Formula, Space group, observed, Method, Result
manganese monoarsenide, P4/nmm, MnAs (phase not stated): density 6.18 g/cm³ (hexagonal), DFT (r2SCAN), density 4.95 g/cm³; energy above competing phases 269 meV/atom; cohesive energy 3.23 eV/atom; states at Fermi level 0.19 per eV per atom
ZnMg4S5, I4/m, -, DFT (r2SCAN), density 3.10 g/cm³; energy above competing phases 70 meV/atom; cohesive energy 3.77 eV/atom
Ni7Yb3B2, R-3m, -, DFT (r2SCAN), density 10.25 g/cm³; energy above competing phases -44 meV/atom; cohesive energy 4.70 eV/atom; states at Fermi level 0.87 per eV per atom
Zn2CuTmO4, P-3m1, -, DFT (r2SCAN), density 6.79 g/cm³; energy above competing phases 28 meV/atom
GaInCuO4, P21/m, -, DFT (r2SCAN), density 6.42 g/cm³; energy above competing phases 28 meV/atom; cohesive energy 4.53 eV/atom
half-Heusler RhTiSb, -, -, DFT (r2SCAN), density 7.96 g/cm³; energy above competing phases -278 meV/atom; cohesive energy 5.16 eV/atom
Cd3K2Te4, C2/c, "Cd3K2Te4 (orthorhombic): density 4.93 g/cm³ (193 K, X-ray density)", r2SCAN+rVV10, density 4.86 g/cm³; energy above competing phases 15 meV/atom; cohesive energy 2.55 eV/atom
In32GeBi30Te, Pmm2, -, r2SCAN+rVV10, density 8.67 g/cm³; energy above competing phases 27 meV/atom; cohesive energy 2.64 eV/atom; states at Fermi level 0.23 per eV per atom
ZrTaC2, P63/mmc, -, DFT (r2SCAN), density 10.26 g/cm³; energy above competing phases 92 meV/atom; cohesive energy 8.02 eV/atom; states at Fermi level 0.56 per eV per atom
TiZr3O8, Ia-3, -, DFT (r2SCAN), density 5.68 g/cm³; cohesive energy 7.25 eV/atom
CsHf3N4, R-3m, -, DFT (r2SCAN), density 10.51 g/cm³; cohesive energy 6.42 eV/atom; states at Fermi level 0.183 per eV per atom
Zr8Ge8Sb3AsTe4, Cmm2, -, DFT (r2SCAN), density 7.37 g/cm³; energy above competing phases 26 meV/atom; cohesive energy 4.78 eV/atom; states at Fermi level 0.28 per eV per atom